DFT results

TaNb2MoW12 (Fmmm) (at 4 GPa) was studied in hybrid DFT (HSE06), where its calculated band gap equals 0.00 eV.

Within hybrid DFT (HSE06), KAlSeTe (P2221, #17) is found to have a calculated band gap of 3.05 eV.

Within DFT (r2SCAN), the lithium scandium bismuth oxide LiSc2BiO6 (R3, #146) (biaxially strained by -0.75% in the (0001) plane) is found to have a calculated band gap of 2.76 eV.

Within r²SCAN+D3(BJ), CH3Cl3Sn (Pnma, #62) (P = 3 GPa) is found to have a calculated band gap of 4.07 eV.